Simulation summary

Q: What does ωB97M-V/SMD//B3LYP-D4 with no outer waters give for aqueous [MnF5]²⁻ (square pyramidal, quintet)?
A: The highest occupied molecular orbital (HOMO) energy is -9.811 eV, the LUMO energy level (E<sub>LUMO</sub>, potentially a diffuse state) is 0.176 eV, the gas-to-solution transfer energy (continuum solvent model) is -880.6 kJ mol⁻¹ and the dipole moment (origin at the center of mass) is 3.20 D.

Q: What does HSE06 ΔSCF on r2SCAN+rVV10 geometries give for a C atom (bonded to 2 H, O and C) of intact adsorbed SiMe3(OEt) on amorphous SiO<sub>2</sub> after drying, with 1.4 free OH/nm² and exposed, strained Si centers (at a coverage of 0.69/nm²) (remark: its lab check passed, but had no case like this; one small patch, and a learned potential made the glass; the surface is metastable, as it has a lower form)?
A: The C 1s binding energy (referenced to the vacuum level of the adsorbate-free surface, calibrated to one measured line) is 293.05 eV.

Q: What does rev-vdW-DF2 give for O adatom on clean Ru(0001) (surface coverage 0.99 /nm²) (remark: the same calculation in r2SCAN+rVV10 missed its lab check)?
A: The adsorption energy, defined as E(adsorbate/surface) − E(surface) − E(free adsorbate) is -6.14 eV and the adsorption energy per half O<sub>2</sub> molecule consumed, free O<sub>2</sub> as reference is -3.06 eV.

Task: estimate the rev-vdW-DF2 result for an ordered monolayer of the alcohol C18H38O (R-OH → RO* + ½ H2, R = octadecyl) on unmodified molybdenum (110) (molecular coverage 4.77 nm⁻², 1 per periodic cell) (remark: this kind of calculation missed its lab check; such tilts were far too large).
Answer: angle between the chain axis and the surface normal 33 degrees

Q: What does LAK give for Al on N's site in a stack of amorphous Al<sub>2</sub>O<sub>3</sub> between TiN(001) electrodes with 5.2 more O per nm² (2.1 Å from the electrode's outermost atomic layer at interface 1, bonded to 5 Ti, 8.6×10¹³ cm⁻²) (remark: one site in one model; the defect moves or rebonds away from this site; includes another atom's leaving its site)?
A: The Q<sub>Bader</sub>(Al) is 2.60 e.

Task: estimate the r2SCAN on r2SCAN+rVV10 geometries result for a Cl atom (bonded to Al and 2 Ni of the surface) of reacted GeCl4 (split into Cl3Ge (on Al and Ni) and Cl (on Al and Ni)) on clean (110)-oriented NiAl surface (at a coverage of 1.08/nm²) (remark: other products may be lower).
Answer: initial-state Bader charge of Cl (no core hole) -0.70 e, final-state partial charge on Cl from Bader analysis, including the charge of the core hole -0.13 e and adsorbate Bader electron gain in the core-hole state (overstates charge transfer) 0.50

Q: What does r2SCAN+rVV10 give for a single layer of SnS-type SnS (at +4% strain along the armchair axis with the other axis held, in a form with the polar displacement turned along the zigzag axis, on the polar form's lattice) (remark: not checked against measurements)?
A: The total energy with respect to the polar structure is 224.57 meV per 4-atom cell.

Task: estimate the hybrid DFT (HSE06) result for the F<sub>C</sub> defect in 3C-SiC (ground-state structure at each charge state q) (remark: not checked against measurements).
Answer: ε(+2/+1) − E<sub>VBM</sub> at ΔV/V = -1.5% (hydrostatic) 1.187 eV, ε(+2/+1) − E<sub>VBM</sub> at ΔV/V = +1.5% (hydrostatic) 1.221 eV, defect level (+2/+1) above E<sub>v</sub> with +2% biaxial strain in the (001) plane, in the energetically preferred orientation 0.952 eV and Fermi level above E<sub>V</sub> at which the stable charge state changes between +2 and +1, for the lowest-energy defect orientation at +1% strain under uniaxial stress along [110] 1.126 eV

Task: estimate the transition-state theory on HSE06-D3(BJ)//r2SCAN+rVV10 result for the reaction [C6H6N]* + MoCl5 → Cl* + [C6H6N]MoCl4 at a full inhibitor layer of aniline (bound by aniline + OH* → C6H6N* + H2O; 4.5 per nm²) on a-Al<sub>2</sub>O<sub>3</sub> with a surface OH coverage of 7.2 per nm² (10 Pa gas pressure, 1.11 nm² cell) (remark: not checked against measurements; a higher saddle may lie on the way; from a constrained structure, not a true saddle; its electronic state is in doubt; one patch of a glass that a learned potential made; the constraint may raise the top; the slab has a lower form; with estimated vibrations).
Answer: log10(r<sub>net</sub> / s⁻¹) per site at 250 °C, competing reactions neglected -19.7, log10(r<sub>net</sub> / s⁻¹) per site at 400 °C, competing reactions neglected -15.9 and log10(r<sub>net</sub> / s⁻¹) per site at 550 °C, competing reactions neglected -13.4

Q: What does rev-vdW-DF2 on r2SCAN+rVV10 geometries give for a single Ti atom on unsupported pristine trigonal-prismatic (1H) monolayer WSe<sub>2</sub> at 6% equibiaxial tensile strain (remark: not checked against measurements; may not be converged; the highest hop lies on one face, not in the crossing; assumes that the spin changes freely)?
A: The out-of-plane migration barrier through the layer, starting at the deepest site is 3.12 eV.

Q: What does RPBE at r2SCAN's lattice give for a Si<sub>Ga</sub>-H<sub>i</sub> pair in CuAu-I ordered GaInAs<sub>2</sub> (In and Ga in alternate (001) planes (the real alloy is mostly random), charge 0, Cs symmetry, local vibrational mode: the highest of 5, mainly a stretch of Si-H)?
A: The vibrational wavenumber in the harmonic approximation using a cell with 64 sites and a single k point is 1892 cm^-1.

Q: What does r2SCAN+rVV10 give for AlN(10-10), with one OH on each top Al and one H on each top N, after adsorbing 2.2 HCl per nm² (surface area of 0.93 nm² per cell) (remark: a rebuilt layer, which a real surface needn't reach; the starting surface has a lower form)?
A: The q_N from Bader analysis before modification, averaged over surface N that will bond to 1 added H is -2.29 e, the mean Bader charge of surface N bonded to 1 added H, after modification is -1.94 e, the mean interatomic distance, prior to modification, along the N–Al back bonds that stay intact, for surface N binding 1 added H is 1.882 angstrom and the average backbond length to Al after the modification for surface N bound to 1 of the added H (intact backbonds only) is 1.890 angstrom.

Q: What does DFT (r2SCAN) give for the fluorine-on-oxygen substitutional defect in amorphous indium-gallium-zinc oxide (In:Ga:Zn molar ratio of 3:1:1) (oxygen position formerly bound to zinc (1.91 Å) and indium (2.02, 2.03 Å), electron chemical potential at the CBM, atomic references ½F<sub>2</sub> and ½O<sub>2</sub>) (remark: a learned potential made the glass; not checked against measurements; one site in one model)?
A: The defect formation energy, q = +1 is -1.34 eV.

Q: What does TASK give for a Ga vacancy with added H near the interface of amorphous Al2O3 on amorphous InGaZnO4 (2.2 Å into the amorphous InGaZnO4 from interface 1) (remark: one site in one model; the glass itself may hold the carrier; the passivant doesn't stay bonded at the defect; includes a wider rearrangement of the stack; an unsure charge correction; its depth differs with its charge; the same calculation in HSE06 missed its lab check)?
A: The ε(0/-2) − E<sub>VBM</sub>, a-InGaZnO<sub>4</sub> is 0.72 eV.

Q: What does DFT (PBEsol) give for the fcc Al(111) / C54 TiSi2(001) junction (listed from the bottom up, matched at 3:1 surface cells, strained by up to 1.5%, close-packed rows parallel, with a the shortest axis and c the longest) (remark: the same calculation in r2SCAN missed its lab check; an idealized interface)?
A: The W<sub>ad</sub> of the Al/TiSi<sub>2</sub> interface with Al below is 2.59 J m-2.

Q: What does rev-vdW-DF2 give for atomic Cl adsorbed on Si-terminated tetragonal MoSi2(112) precovered with 3.2 CH per nm² (in-plane cell area 1.24 nm²)?
A: The net atoms-in-molecules (AIM) charge of the adsorbate is -0.74 e, the work function shift upon adsorption is 0.27 eV and the largest harmonic frequency of the adsorbed species is 303 cm^-1.

Q: What does RPBE//rev-vdW-DF2 give for the loss of one H atom from adsorbed CH<sub>2</sub>C(O)CHC(O)CHO to the Cu(111) surface, leaving CH<sub>2</sub>C(O)CHC(O)CO* and H* (remark: not checked against measurements)?
A: The energy of reaction with all species adsorbed separately is 0.27 eV.

Task: estimate the DFT (r2SCAN) result for an O atom (bonded to 2 In and 1 Ga; 3.17 Å from the defect) at an O vacancy (charge 0; the missing O was bonded to 1 In and 2 Ga; nearest metals Ga at 1.4 Å, Ga at 2.0 Å, In at 2.1 Å, Ga at 3.4 Å and Ga at 3.4 Å) in amorphous InGaO_x (In/Ga = 1/2) (remark: not checked against measurements; a learned potential made the glass; with the core hole its sign may differ).
Answer: initial-state O 1s core-level shift (CLS) from the mean O binding energy in the defect-free film 0.01 eV and ΔE<sub>B</sub>(O 1s, initial state) with respect to the same site in the defect-free cell -0.11 eV

Q: What does LDA on PBEsol geometries give for random vacancies on the Mo sublattice of cubic Mo<sub>3</sub>Si (Pm-3n, no. 223) (Mo-site fraction 8%, overall site fraction 6.2/100)?
A: The N(E<sub>F</sub>) is 0.55 states/(eV atom).

Q: What does DFT (PBEsol) give for the band of the rock of CH3 bonded to Si (mixed with the wag of SiH2 bonded to C and Ge; the lower in wavenumber of 2 such; one mode per cell) at the reacting site after the step SiH3CH3(g) → SiH2CH3* + H* (at neighbouring atoms of two dimers in one row (bare Si and bare Ge)) on clean 2×1-reconstructed Si(001) surface (in-plane cell area of 2.4 nm²) (remark: the product may have lower forms)?
A: The harmonic frequency is 811 cm^-1.

Task: estimate the r2SCAN-D4//ωB97X-D3(BJ) result for the gas-phase dissociation MgMe(NH2) → MgMe + NH2 (remark: not checked against measurements).
Answer: bond dissociation energy at 0 K 3.36 eV

Q: What does r2SCAN+rVV10 give for wurtzite GaN with Lu on 33.3% of the cation sites ((0001) film at -1% biaxial strain, one quasi-random Ga32Lu16N48 cell)?
A: The mean Bader net atomic charge on gallium is 1.63 e, the mean Bader net atomic charge on lutetium is 1.93 e and the mean Bader net atomic charge on nitrogen is -1.73 e.

Q: What does HSE06 + Boltzmann transport with a constant relaxation time give for tetragonal Zr<sub>3</sub>Te (I-4, no. 82) (cell and coordinates from the r²SCAN meta-GGA) (remark: the same calculation in r2SCAN missed its lab check on Hall coefficients for a constant mean free path)?
A: The ordinary R<sub>H</sub> at 295 K (H ∥ a, low-field limit, negative if electron-like) is 1.76 ×10⁻¹⁰ m³/C, the normal Hall coefficient at 295 K in a weak magnetic field parallel to c (negative for n-type conduction) is 8.27 ×10⁻¹⁰ m³/C and the ordinary ⟨R<sub>H</sub>⟩ (295 K, B → 0, orientation average) is 3.93 ×10⁻¹⁰ m³/C.

Task: estimate the DFT (r2SCAN) result for polar orthorhombic (Pca21) ZrO2 with Gd on 6.25% of the cation sites and Nb on 6.25% of the cation sites (stress-free, one quasi-random Zr28Gd2Nb2O64 cell, uniform polarization reversal with oxygen crossing the cation planes, through Pbcm) (remark: not checked against measurements).
Answer: ferroelectric switching energy barrier 132.4 meV per formula unit, total energy change on polarization reversal with the dopant configuration frozen 1.0 meV per formula unit and spontaneous polarisation along c, taken as half the switched charge 68.1 μC cm⁻²